Relaxed structures from a DFT study of these cases:
- a 2-atom Mg cluster on Si(100)-(2×1), with one H on each dimer atom
- a single Mg adatom on Si(100)-(2×1), with one H on each dimer atom
- a 3-atom Mg cluster on Si(100)-(2×1), with one H on each dimer atom
- a 4-atom Mg cluster on Si(100)-(2×1), with one H on each dimer atom
- a 5-atom Mg cluster on Si(100)-(2×1), with one H on each dimer atom
- a 6-atom Mg cluster on Si(100)-(2×1), with one H on each dimer atom

They can include metastable forms and reference structures, such as a clean host or a free molecule. Learned potentials proposed many of the starting structures, and made any amorphous part.

A slab (H24Mg6Si56), relaxed in r2SCAN+rVV10 with the first 32 atoms held:
86
Lattice="10.8715 0 0 0 10.8715 0 0 0 28.8" pbc="T T F"
H 0.804 0.807 2.006
H 6.238 0.805 2
H 1.911 1.913 2.006
H 7.349 1.916 2
H 3.522 3.525 2.006
H 8.956 3.523 2
H 4.629 4.631 2.006
H 10.066 4.633 2
H 0.802 6.241 2
H 6.24 6.243 2.006
H 7.347 7.349 2.006
H 1.913 7.351 2
H 3.52 8.959 2
H 8.958 8.961 2.006
H 4.631 10.069 2
H 10.064 10.067 2.006
Si -0.001 0.001 2.928
Si 5.434 0.001 2.928
Si 2.716 2.719 2.928
Si 8.152 2.719 2.928
Si -0.001 5.437 2.928
Si 5.434 5.437 2.928
Si 2.716 8.155 2.928
Si 8.152 8.155 2.928
Si 4.076 1.36 4.287
Si 9.511 1.36 4.287
Si 1.358 4.078 4.287
Si 6.793 4.078 4.287
Si 4.076 6.796 4.287
Si 9.511 6.796 4.287
Si 1.358 9.514 4.287
Si 6.793 9.514 4.287
Si 8.146 0.019 5.648
Si 10.85 2.735 5.643
Si 2.705 5.442 5.636
Si 8.17 5.41 5.645
Si 0.004 8.15 5.632
Si 5.417 8.173 5.641
Si 2.727 10.863 5.64
Si 5.46 2.702 5.651
Si 1.349 1.36 6.942
Si 4.063 4.057 6.95
Si 6.793 6.792 6.933
Si 1.329 6.776 7.018
Si 4.085 9.536 7.049
Si 9.509 9.513 6.96
Si 6.828 1.38 7.075
Si 9.492 4.052 7.071
Si 10.867 0.015 8.288
Si 2.688 2.71 8.286
Si 5.435 5.423 8.252
Si 8.133 8.15 8.269
Si 5.471 0.021 8.43
Si 10.834 5.427 8.437
Si 2.693 8.141 8.375
Si 8.184 2.701 8.562
Si 4.068 6.73 9.654
Si 9.387 6.785 9.742
Si 1.304 9.513 9.68
Si 4.078 1.417 9.755
Si 1.319 4 9.754
Si 6.68 4.127 9.825
Si 6.899 9.533 9.756
Si 9.564 1.191 9.902
Si 2.354 0.316 10.93
Si 4.747 3.346 10.939
Si 3.051 5.044 10.935
Si 5.795 7.751 10.862
Si 10.365 8.597 10.874
Si 0.672 2.048 10.955
Si 7.495 6.059 10.958
Mg 9.326 3.963 11.083
Si 8.659 10.302 11.209
Mg 7.022 1.847 11.841
Mg 5.169 10.471 11.99
H 2.686 5.476 12.32
H 10.866 8.143 12.258
H 5.388 8.183 12.274
H 2.917 10.685 12.269
H 0.528 2.456 12.415
H 5.132 3.013 12.371
H 7.873 5.729 12.376
Mg 9.574 1.715 13.19
Mg 10.2 9.778 13.465
Mg 7.512 10.552 13.924
H 8.691 9.096 14.299

A slab (H24Mg6Si56), relaxed in PBEsol with the first 32 atoms held:
86
Lattice="10.8715 0 0 0 10.8715 0 0 0 28.8" pbc="T T F"
H 0.804 0.807 2.006
H 6.238 0.805 2
H 1.911 1.913 2.006
H 7.349 1.916 2
H 3.522 3.525 2.006
H 8.956 3.523 2
H 4.629 4.631 2.006
H 10.066 4.633 2
H 0.802 6.241 2
H 6.24 6.243 2.006
H 7.347 7.349 2.006
H 1.913 7.351 2
H 3.52 8.959 2
H 8.958 8.961 2.006
H 4.631 10.069 2
H 10.064 10.067 2.006
Si -0.001 0.001 2.928
Si 5.434 0.001 2.928
Si 2.716 2.719 2.928
Si 8.152 2.719 2.928
Si -0.001 5.437 2.928
Si 5.434 5.437 2.928
Si 2.716 8.155 2.928
Si 8.152 8.155 2.928
Si 4.076 1.36 4.287
Si 9.511 1.36 4.287
Si 1.358 4.078 4.287
Si 6.793 4.078 4.287
Si 4.076 6.796 4.287
Si 9.511 6.796 4.287
Si 1.358 9.514 4.287
Si 6.793 9.514 4.287
Si 8.133 0.023 5.639
Si 5.458 2.696 5.639
Si 10.844 2.745 5.639
Si 8.176 5.415 5.642
Si 2.691 5.463 5.639
Si 0.022 8.13 5.643
Si 5.413 8.175 5.639
Si 2.741 10.848 5.638
Si 1.353 1.359 6.904
Si 4.077 4.083 6.907
Si 6.795 6.795 6.917
Si 9.511 9.512 6.918
Si 6.802 1.364 7.071
Si 9.515 4.085 7.08
Si 1.352 6.791 7.082
Si 4.071 9.504 7.071
Si 0.002 0.002 8.229
Si 2.708 2.727 8.211
Si 5.434 5.436 8.232
Si 8.155 8.152 8.239
Si 5.444 10.862 8.445
Si 8.156 2.727 8.469
Si 10.868 5.438 8.493
Si 2.71 8.149 8.472
Si 9.595 1.3 9.706
Si 4.01 1.427 9.653
Si 1.436 3.995 9.724
Si 6.725 4.157 9.714
Si 4.14 6.714 9.712
Si 9.433 6.873 9.739
Si 6.862 9.44 9.713
Si 1.28 9.583 9.713
Si 2.241 0.509 10.901
Si 0.529 2.191 10.944
Si 4.93 3.195 10.902
Si 3.243 4.904 10.941
Si 5.926 7.649 10.921
Si 10.351 8.683 10.948
Si 8.656 10.383 10.908
Si 7.626 5.954 10.951
H 5.497 2.619 12.239
H 2.81 10.825 12.243
H 5.504 8.083 12.331
H 8.232 10.821 12.318
H 0.146 2.557 12.356
H 2.872 5.288 12.352
H 7.977 5.579 12.373
H 10.724 8.34 12.374
Mg 3.267 2.161 13.587
Mg 5.43 4.441 13.896
Mg 6.429 1.444 14.017
Mg 4.158 9.907 13.961
Mg 1.083 10.79 13.982
Mg 7.268 9.28 14.095

A slab (H24Mg6Si56), relaxed in rev-vdW-DF2 with the first 32 atoms held:
86
Lattice="10.8715 0 0 0 10.8715 0 0 0 28.8" pbc="T T F"
H 0.804 0.807 2.006
H 6.238 0.805 2
H 1.911 1.913 2.006
H 7.349 1.916 2
H 3.522 3.525 2.006
H 8.956 3.523 2
H 4.629 4.631 2.006
H 10.066 4.633 2
H 0.802 6.241 2
H 6.24 6.243 2.006
H 7.347 7.349 2.006
H 1.913 7.351 2
H 3.52 8.959 2
H 8.958 8.961 2.006
H 4.631 10.069 2
H 10.064 10.067 2.006
Si -0.001 0.001 2.928
Si 5.434 0.001 2.928
Si 2.716 2.719 2.928
Si 8.152 2.719 2.928
Si -0.001 5.437 2.928
Si 5.434 5.437 2.928
Si 2.716 8.155 2.928
Si 8.152 8.155 2.928
Si 4.076 1.36 4.287
Si 9.511 1.36 4.287
Si 1.358 4.078 4.287
Si 6.793 4.078 4.287
Si 4.076 6.796 4.287
Si 9.511 6.796 4.287
Si 1.358 9.514 4.287
Si 6.793 9.514 4.287
Si 8.131 0.022 5.653
Si 5.456 2.697 5.654
Si 10.847 2.742 5.654
Si 8.174 5.415 5.655
Si 2.695 5.459 5.654
Si 0.021 8.133 5.655
Si 5.413 8.176 5.653
Si 2.738 10.852 5.654
Si 1.356 1.361 6.94
Si 4.075 4.08 6.941
Si 6.793 6.796 6.941
Si 9.511 9.514 6.941
Si 6.796 1.362 7.097
Si 9.513 4.08 7.101
Si 1.356 6.793 7.102
Si 4.074 9.511 7.097
Si 10.869 0.002 8.268
Si 2.713 2.722 8.266
Si 5.434 5.439 8.269
Si 8.155 8.152 8.269
Si 8.153 2.721 8.507
Si -0.001 5.436 8.516
Si 2.716 8.154 8.507
Si 5.439 10.868 8.498
Si 4.008 1.429 9.746
Si 9.585 1.293 9.765
Si 1.43 4.003 9.774
Si 6.723 4.153 9.761
Si 4.143 6.722 9.765
Si 9.438 6.868 9.771
Si 6.865 9.439 9.76
Si 1.283 9.584 9.761
Si 2.22 0.509 10.979
Si 0.504 2.212 11.008
Si 4.926 3.219 10.979
Si 3.22 4.932 11.005
Si 7.647 5.94 11.001
Si 5.937 7.648 10.986
Si 10.366 8.661 11
Si 8.656 10.37 10.983
H 2.675 0.035 12.36
H 0.12 2.584 12.415
H 5.409 2.762 12.358
H 2.846 5.317 12.411
H 8.018 5.559 12.411
H 5.532 8.067 12.389
H 10.747 8.291 12.411
H 8.243 10.774 12.39
Mg 6.565 1.422 14.122
Mg 3.299 2.133 14.065
Mg 4.222 9.794 14.101
Mg 5.498 4.429 14.432
Mg 1.141 10.68 14.492
Mg 7.363 9.222 14.671

A slab (H24Mg6Si56), relaxed in PBEsol with the first 32 atoms held:
86
Lattice="10.8715 0 0 0 10.8715 0 0 0 28.8" pbc="T T F"
H 0.804 0.807 2.006
H 6.238 0.805 2
H 1.911 1.913 2.006
H 7.349 1.916 2
H 3.522 3.525 2.006
H 8.956 3.523 2
H 4.629 4.631 2.006
H 10.066 4.633 2
H 0.802 6.241 2
H 6.24 6.243 2.006
H 7.347 7.349 2.006
H 1.913 7.351 2
H 3.52 8.959 2
H 8.958 8.961 2.006
H 4.631 10.069 2
H 10.064 10.067 2.006
Si -0.001 0.001 2.928
Si 5.434 0.001 2.928
Si 2.716 2.719 2.928
Si 8.152 2.719 2.928
Si -0.001 5.437 2.928
Si 5.434 5.437 2.928
Si 2.716 8.155 2.928
Si 8.152 8.155 2.928
Si 4.076 1.36 4.287
Si 9.511 1.36 4.287
Si 1.358 4.078 4.287
Si 6.793 4.078 4.287
Si 4.076 6.796 4.287
Si 9.511 6.796 4.287
Si 1.358 9.514 4.287
Si 6.793 9.514 4.287
Si 8.132 0.018 5.634
Si 5.452 2.699 5.634
Si 10.849 2.741 5.646
Si 8.174 5.415 5.646
Si 2.698 5.459 5.64
Si 0.02 8.136 5.64
Si 5.418 8.172 5.638
Si 2.734 10.856 5.638
Si 1.362 1.364 6.928
Si 4.071 4.072 6.918
Si 6.797 6.8 6.928
Si 9.505 9.509 6.918
Si 6.778 1.344 7.05
Si 4.082 9.52 7.049
Si 9.511 4.078 7.08
Si 1.368 6.806 7.068
Si 10.861 0.002 8.229
Si 5.435 5.427 8.23
Si 2.734 2.706 8.255
Si 8.139 8.173 8.255
Si 8.13 2.697 8.443
Si 0.012 5.45 8.458
Si 2.734 8.172 8.463
Si 5.426 10.864 8.459
Si 9.559 1.287 9.696
Si 1.43 4.016 9.703
Si 6.72 4.125 9.697
Si 4.152 6.729 9.737
Si 9.449 6.868 9.703
Si 1.291 9.59 9.736
Si 4.013 1.387 9.777
Si 6.821 9.451 9.779
Si 2.132 0.566 10.937
Si 0.443 2.257 10.909
Si 4.922 3.228 10.933
Si 3.224 4.928 10.934
Si 7.69 5.882 10.91
Si 5.999 7.571 10.938
Si 10.361 8.662 10.934
Si 8.662 10.361 10.931
Mg 2.932 8.37 11.875
Mg 5.15 10.594 11.946
H 0.069 2.632 12.319
H 8.066 5.508 12.319
H 2.464 0.243 12.393
H 5.287 2.876 12.375
H 2.863 5.326 12.35
H 5.676 7.901 12.394
H 10.759 8.302 12.35
H 8.314 10.726 12.375
Mg 4.821 1.52 14.594
Mg 4.004 9.417 14.579
Mg 6.974 10.251 14.569
Mg 5.304 10.698 17.041

A slab (H24Mg6Si56), relaxed in rev-vdW-DF2 with the first 32 atoms held:
86
Lattice="10.8715 0 0 0 10.8715 0 0 0 28.8" pbc="T T F"
H 0.804 0.807 2.006
H 6.238 0.805 2
H 1.911 1.913 2.006
H 7.349 1.916 2
H 3.522 3.525 2.006
H 8.956 3.523 2
H 4.629 4.631 2.006
H 10.066 4.633 2
H 0.802 6.241 2
H 6.24 6.243 2.006
H 7.347 7.349 2.006
H 1.913 7.351 2
H 3.52 8.959 2
H 8.958 8.961 2.006
H 4.631 10.069 2
H 10.064 10.067 2.006
Si -0.001 0.001 2.928
Si 5.434 0.001 2.928
Si 2.716 2.719 2.928
Si 8.152 2.719 2.928
Si -0.001 5.437 2.928
Si 5.434 5.437 2.928
Si 2.716 8.155 2.928
Si 8.152 8.155 2.928
Si 4.076 1.36 4.287
Si 9.511 1.36 4.287
Si 1.358 4.078 4.287
Si 6.793 4.078 4.287
Si 4.076 6.796 4.287
Si 9.511 6.796 4.287
Si 1.358 9.514 4.287
Si 6.793 9.514 4.287
Si 8.132 0.016 5.649
Si 5.45 2.699 5.649
Si 10.852 2.738 5.658
Si 8.171 5.419 5.658
Si 2.7 5.458 5.654
Si 0.02 8.138 5.654
Si 5.416 8.174 5.653
Si 2.736 10.854 5.652
Si 4.072 4.073 6.947
Si 9.506 9.51 6.947
Si 1.363 1.36 6.953
Si 6.794 6.801 6.954
Si 6.772 1.339 7.076
Si 9.513 4.08 7.096
Si 1.376 6.814 7.091
Si 4.079 9.517 7.082
Si 2.735 2.702 8.29
Si 5.427 5.438 8.271
Si 8.135 8.174 8.29
Si 0 10.865 8.271
Si 8.13 2.697 8.463
Si 0.017 5.456 8.482
Si 2.736 8.174 8.516
Si 5.42 10.858 8.512
Si 9.555 1.292 9.729
Si 1.429 4.024 9.742
Si 6.725 4.121 9.73
Si 9.457 6.868 9.743
Si 4.006 1.389 9.839
Si 4.153 6.736 9.81
Si 6.822 9.444 9.84
Si 1.298 9.591 9.811
Si 2.112 0.593 11.009
Si 0.415 2.288 10.966
Si 4.938 3.224 10.989
Si 3.223 4.921 10.998
Si 7.721 5.853 10.966
Si 6.026 7.55 11.009
Si 10.354 8.661 10.998
Si 8.658 10.376 10.988
Mg 2.913 8.351 12.075
Mg 5.153 10.595 12.124
H 0.023 2.675 12.369
H 5.323 2.893 12.42
H 2.852 5.286 12.416
H 8.108 5.462 12.369
H 10.719 8.291 12.416
H 8.328 10.762 12.42
H 2.417 0.282 12.462
H 5.715 7.854 12.463
Mg 4.824 1.569 14.816
Mg 4.002 9.416 14.805
Mg 7.02 10.262 14.795
Mg 5.308 10.71 17.312
